Calculated properties

Calculations on the lithium ruthenium germanide LiRuGe [Cmcm] with DFT (r2SCAN) yield a calculated band gap of 0.00 eV.

Calculations on the yttrium copper sulfide YCuS2 [R-3m] with hybrid DFT (HSE06) yield a calculated band gap of 2.24 eV.

Calculations on the scandium indium sulfide ScInS3 [C2/m] with DFT (r2SCAN) yield a calculated band gap of 1.55 eV.

Calculations on intermetallic Ba2Pt9Ag2Cd6 [R-3m] with hybrid DFT (HSE06) yield a calculated band gap of 0.00 eV.

With r²SCAN+U, we obtain for the iron titanium oxide Fe2TiO4 [C2/m] a calculated band gap of 2.01 eV. Experiment gives Fe2TiO4 (Fd-3m) a band gap of 2.12 eV.

With DD-r²SCANH with spin-orbit coupling, we obtain for K2NaGaP2 [Ibam] a calculated band gap of 2.71 eV.

Calculations on the cadmium iron telluride CdFeTe2 [Pmc2_1] with r²SCAN+rVV10 yield a calculated band gap of 0.47 eV.

Calculations on the calcium gallium selenide CaGa2Se4 [I-4] with r²SCAN+rVV10 yield a calculated band gap of 2.72 eV.

With an optimally tuned hybrid with spin-orbit coupling, we obtain for the yttrium aluminum oxide Y3AlO6 [Cmc2_1] a calculated band gap of 7.03 eV.

Calculations on intermetallic La2AuTl [P4/mmm] with DFT (r2SCAN) yield a calculated band gap of 0.00 eV.

Calculations on the potassium uranium technetium oxide K2UTcO6 [Fm-3m] with hybrid DFT (HSE06) yield a calculated band gap of 1.98 eV.

With hybrid DFT (HSE06), we obtain for Be2(SO4)F2 [Fdd2] a calculated band gap of 9.11 eV.